Computed values

- cesium rubidium bromide (Cs5RbBr6) (space group P2/m): DFT (PBE) shortest distance from Br to its first shell of neighbours 3.717 Å, longest distance from Br to its first shell of neighbours 4.453 Å